Calculated properties

* WTe2, isolated sheet: GGA-PBEsol calculated energy gap 1.20 eV
* Ta3CN2 [C2/m], uniaxial [100] strain of -0.5%: GGA-PBEsol volume 10.7 Å³/atom
* MnPt2CoB2 [Cm], on the lattice of MnFe2CoB2: GGA-PBEsol N(E) within ~0.2 eV of EF 0.774 states/eV per atom, spin polarisation near the Fermi level -29.19 %, largest local spin magnetic moment μ_spin 1.228 μB
* GeSe, isolated sheet: GGA-PBEsol electron affinity χ 3.42 eV
* Bi2FeAlO6 [R3]: GGA-PBEsol (remark: not the ground state) volume 11.7 Å³/atom
* spinel Lu2CdS4: GGA-PBE ΔHf -1.67 eV atom⁻¹
* B2AlSb3 [P3m1]: GGA-PBE wavenumber of the lowest-lying optical phonon at the Brillouin zone centre (negative if imaginary) 35.60 cm⁻¹
* MgZnO2 [R-3m], uniaxial [0001] strain of -3%: GGA-PBEsol unit cell dimension a 3.030 Å, lattice constant c 14.18 Å, volumetric mass density 5.376 g/cm^3, average nearest-neighbour interatomic distance 2.102 Å, minimum first-shell coordination distance d_min of O 2.093 Å, distance from oxygen to the furthest atom in its first coordination sphere 2.129 Å
* NiMnV2O7 [C2]: GGA-PBEsol net magnetic moment μ 0.62 μB per atom
* LaFeSi [P4/nmm]: GGA-PBEsol wavenumber of the lowest-lying optical phonon at the Brillouin zone centre (negative if imaginary) 97.84 cm⁻¹
* Li7TaO6 [R3], +1% biaxial strain in the (0001) plane: MACE-MPA-0 (machine-learned potential) volume 9.7 Å³/atom
* Ti2GeSi3 [C222], uniaxial [001] strain of +2.4%: GGA-PBE distance from germanium to the furthest atom in its first coordination sphere 2.900 Å, mean ε_trans -0.173 %